formula; case; functional; remark; vertical level above valence band of amorphous InGa3Zn2O8 (charge +3 to +2) [eV]; relaxation energy after the vertical transition (charge +3 to +2) [eV]; vertical level above valence band of amorphous InGa3Zn2O8 (charge +2 to +3) [eV]; relaxation energy after the vertical transition (charge +2 to +3) [eV]; mass-weighted displacement ΔQ between the charge states (+3/+2) [amu^½ Å]
near-interface Zn_Hf in an a-HfO2/a-InGa3Zn2O8 stack; d = 2.5 Å from interface 2 into a-HfO2, local coordination 6 × O; HSE06; "one site in one model; the glass itself may hold the carrier; includes a wider rearrangement of the stack; involves a charge at which the stack's own anions bond to each other; this method missed its lab check"; 2.46; 1.51; 0.05; 0.90; 4.8